Simulation summary

B3LYP-D4/C-PCM predicts that the transition state in the aqueous cleavage of the Si-H bond of SiH(SiH3)2-H (a cluster model of silicon) by HF (no further explicit waters, etchant at 1 mol/L, direct path with no adduct; at this point: Si-F forms, Si-H breaks and H transfer) has an interatomic distance r(Si-H) for the bond to the departing group of 1.714 angstrom, an unsigned wavenumber of the imaginary mode of 790 cm^-1, a Si···F distance for the bond being formed of 2.179 angstrom and an entering group–reaction centre–leaving group angle of 69 degrees.
ωB97X-D3(BJ) gives the reactant complex of the gas-phase oxidative addition RhCp + SiHCl3 → RhH(SiCl3)Cp (triplet) a distance between the Si and H atoms whose bond is broken in the reaction of 1.47 angstrom, a Si-H Mayer bond order (bond broken by the reaction) of 0.94, a rhodium–silicon distance for the bond that the reaction forms of 2.45 angstrom, a Mayer bond order of the Rh–Si bond formed in the reaction of 0.52, a rhodium–hydrogen distance for the bond that the reaction forms of 3.03 angstrom and a Mayer bond order of the Rh–H bond formed in the reaction of 0.00.
B3LYP-D4/C-PCM gives the intermediate in the aqueous cleavage of the Si-H bond of Si(SiH3)3-H (a cluster model of silicon) by HF2⁻ (no further explicit waters, etchant at 1 mol/L, associative path; at this point: adduct) an interatomic distance r(Si-H) for the bond to the departing group of 1.706 angstrom, a d(Si–F) of the new bond of 1.754 angstrom and a ∠(new ligand–central atom–leaving group) of 180 degrees.
B3LYP-D4/C-PCM gives the second transition state in the aqueous cleavage of the Si-H bond of SiF3-H by water (helped by H3PO4) (3 further explicit waters, etchant at 1 mol/L, associative path; at this point: Si-H breaks and H transfer) an interatomic distance r(Si-H) for the bond to the departing group of 1.697 angstrom and an unsigned wavenumber of the imaginary mode of 656 cm^-1.